ScSb3Se4TeS (Pm) | r2SCAN-L (remark: doubtful: it includes the strain energy of another functional's geometry) | ScSb3Se4Te2–ScSb3Se4S2 mixing energy (Pm endmembers as reference): 22.96 meV atom⁻¹